Simulation summary

W on the Al site at the coincidence interface between RuAl(110) and Si-terminated 3C-SiC(111), one solute atom per 1.64 nm², matched at 13:20 surface cells, rotated by 16.1°, SiC strained by 0.8% and -1.3% / DFT (r2SCAN) (remark: not checked against measurements; an idealized interface, with no sites tried inside the SiC; the host has moments that may be an artifact) / free-surface segregation energy from a substitutional site in bulk RuAl (negative if bound) (solute on the RuAl fracture surface): -0.07 eV